- Fe3Co2Ni (P4/mmm, no. 123), +3% uniaxial deformation along [001]: DFT (PBE) net magnetic moment μ 2.03 Bohr magnetons per atom
- Mo3Fe3AlGe (Pm), +1.6% biaxial strain in the (010) plane: DFT (PBEsol) net magnetic moment μ 0.79 Bohr magnetons per atom
- CuNiO4, atomically thin sheet: DFT (LDA) net magnetic moment μ 0.00 Bohr magnetons per atom
- PtNi2 (P-3m1): DFT (r2SCAN) net magnetic moment μ 0.60 Bohr magnetons per atom